- interstitial O in amorphous In-Ga-Zn oxide (In:Ga:Zn = 10:1:1), at a site where it rests at charge 0 as a peroxide ion, with O bonded to In at 2.12 Å, Ga at 2.15 Å, and O bonded to In at 2.17 Å, In at 2.18 Å, Fermi level at the conduction band minimum, against ½O2: HISS (remark: a learned potential made the glass; not checked against measurements, and a related check on crystals missed; one site in one model; includes a lasting rearrangement of the glass) charged-state formation energy (q = -2) -1.48 eV
- interstitial H near the interface of orthorhombic HfO2(100) on amorphous Al2O3, 0.2 Å into the amorphous Al2O3 from interface 1, bonded to 1 O at charge +1, bonded to 2 Al at charge -1, Fermi level at the VBM of orthorhombic HfO2, against H2 molecules: hybrid DFT (HSE06) (remark: one site in one model; the H stays a proton, with its electrons on the stack's own atoms; not checked against measurements) ΔH_f (q = 0) 2.31 eV
- Al/Ru-terminated RuAl(110) with adsorbed C2H5: rev-vdW-DF2 (remark: this method missed its lab check) formation energy (reference species: CH4(g), H2(g)) 0.79 eV
- a Si vacancy near the interface of SiO2 on Si0.5Ge0.5(001) strained to Si, 2.2 Å into the Si0.5Ge0.5 from interface 1, at a site bonded to 2 Ge + 2 Si, Fermi level at the VBM of Si0.5Ge0.5, against Si: hybrid DFT (HSE06) (remark: one site in one model; not checked against measurements) ΔH_f (q = -1) 2.20 eV, ΔH_f (q = -2) 2.88 eV
- As-vacancy defect near the interface between Al2O3 and In0.5Ga0.5As(110), 5.0 Å into the In0.5Ga0.5As from interface 1, the upper (110) face of In0.5Ga0.5As against Al2O3, at a site bonded to 2 Ga + 2 In, Fermi level at the VBM of In0.5Ga0.5As, against grey As: DFT (r2SCAN) (remark: one site in one model; includes a wider rearrangement of the stack; not checked against measurements) ΔH_f (q = +1) 2.44 eV, ΔH_f (q = -1) 2.98 eV
- atomic Al adsorbed on Al/Cu-terminated θ-CuAl2(101): optB88-vdW//rev-vdW-DF2 (remark: the same calculation in rev-vdW-DF2 missed its lab check) formation energy, Al(s) reference 0.02 eV
- CN adsorbed on Ir(100): RPBE//rev-vdW-DF2 (remark: the same calculation in rev-vdW-DF2 missed its lab check) formation energy relative to CH4(g), NH3(g) and H2(g) 2.25 eV
- O_i near the SiO2/GaN interfaces (polar faces of GaN), 0.1 Å into the GaN from interface 1, the Ga face, (0001), of GaN against SiO2, bonded to 2 Si at charge 0, bonded to 2 Ga at charge -2, Fermi level at the VBM of GaN, against O2 molecules: HISS (remark: one site in one model; not checked against measurements) ΔH_f (q = -1) 2.61 eV, ΔH_f (q = -2) 5.28 eV
- V_O defect in the interface region of a-ZrO2 on a-Al2O3, 2.0 Å deep in amorphous ZrO2 measured from interface 1, site bonded to 3 Zr atoms, Fermi level at its own VBM, O2 molecules as reservoir: HISS (remark: one site in one model; a nearby site is lower; a lower state of another sort isn't counted; not checked against measurements) ΔH_f (q = +1) 1.94 eV
- Zn substituting for Hf near the a-HfO2/a-InGaZn4O7 interface, interface 2, 1.0 Å into amorphous HfO2, O coordination 7, Fermi energy at the top of the a-InGaZn4O7 valence band, referenced to hcp Zn and hcp Hf: hybrid DFT (HSE06) (remark: one site in one model; a hybrid's energy for a metal is a doubtful reference; not checked against measurements) ΔH_f (q = 0) 9.33 eV, ΔH_f (q = -1) 11.60 eV
- Ni(iPr-dad) adsorbed on Al-terminated NiAl(100), iPr-dad: 1,4-diisopropyl-1,4-diazabutadiene: RPBE//rev-vdW-DF2 (remark: the same calculation in rev-vdW-DF2 missed its lab check) ΔE_form (ref. Ni(s), CH4(g), NH3(g), H2(g)) 7.51 eV
- Ni(Me-amd) adsorbed on Si-terminated NiSi2(111) precovered with 5.2 CH3 per nm², 1.15 nm² cell, Me-amd: N,N'-dimethylacetamidinate: optB88-vdW//rev-vdW-DF2 (remark: the same calculation in rev-vdW-DF2 missed its lab check on clean surfaces) ΔE_form (ref. Ni(s), CH4(g), NH3(g), H2(g)) 2.65 eV, adsorption energy penalty vs. the clean surface (positive = weaker binding) 0.40 eV
- atomic C adsorbed on Ru/Si-terminated CsCl-type RuSi(110) precovered with 12.3 Si per nm², lateral cell area: 0.97 nm²: rev-vdW-DF2 (remark: this method missed its lab check on clean surfaces) formation energy (reference species: CH4(g), H2(g)) 1.97 eV, adsorption energy penalty vs. the clean surface (positive = weaker binding) -0.22 eV
- interstitial O near the interface of amorphous Al2O3 on amorphous InGa3Zn2O8, 4.4 Å into the amorphous InGa3Zn2O8 from interface 1, bonded to 1 In + 2 O at charge +2, bonded to 1 Ga + 1 In + 1 Zn at charge -2, Fermi level at the VBM of amorphous InGa3Zn2O8, against O2 molecules: HISS (remark: one site in one model; the defect moves or rebonds away from this site; its depth differs with its charge; not checked against measurements) ΔH_f (q = -1) 3.46 eV, ΔH_f (q = -2) 5.22 eV
- near-interface Si vacancy in SiO2/Si0.75Ge0.25(110) with the Si0.75Ge0.25 strained to match Si, 2.9 Å inside Si0.75Ge0.25 measured from interface 1, 2 Ge + 2 Si first neighbours, Fermi energy at the top of the Si0.75Ge0.25 valence band, μ_Si referenced to Si: HISS (remark: one site in one model; includes a wider rearrangement of the stack; its rebonding leaves an atom further out short of a bond; not converged with the cell's size; not checked against measurements) ΔH_f (q = +1) 3.26 eV, ΔH_f (q = 0) 3.29 eV
- F_O defect in a-Ga-Zn-O (Ga/Zn = 5/1), O site, pre-defect bonds to Ga of 1.85/1.85/1.89 Å, E_F = E_C, vs. ½F2 and ½O2: hybrid DFT (HSE06) (remark: a learned potential made the glass; not checked against measurements; one site in one model; it settled at another place or with other bonds) charged-state formation energy (q = +1) 0.55 eV